Task: estimate the r2SCAN result for an In atom (bonded to 5 O; 3.79 Å from the defect) at an O vacancy holding one H (charge +1; as H on metal; the missing O was bonded to 2 Ga and 1 Zn; nearest metals Ga at 1.7 Å, Zn at 1.8 Å, Ga at 2.1 Å, Zn at 3.6 Å and In at 3.6 Å) in a-InGaZnO4 (cooling rate 3 K/ps) (remark: such values missed their lab check, which had only other elements; a learned potential made the glass; includes a lasting rearrangement of the glass).
Answer: ¹¹⁵In quadrupolar coupling constant C_Q 139 MHz and EFG asymmetry parameter η 0.82